Calculated properties

atomic oxygen adsorbed on the clean (111) facet of Ir, θ = 0.98 nm⁻² | vdW-DF2 | shortest bond from adsorbate O to surface Ir: 2.08 Å